DFT results

HZO (P-1), Ba substituting for Hf, alloy with ordered site occupancies
functional: r²SCAN
distance from the Ba atom to its nearest neighbour, O (charge 0): 2.37 Å
displacement of the Ba atom from the lattice site (charge 0): 0.65 Å
distance from the Ba atom to its nearest neighbour, O (charge -1): 2.37 Å
displacement of the Ba atom from the lattice site (charge -1): 0.39 Å
distance from the Ba atom to its nearest neighbour, O (charge -2): 2.33 Å
displacement of the Ba atom from the lattice site (charge -2): 0.24 Å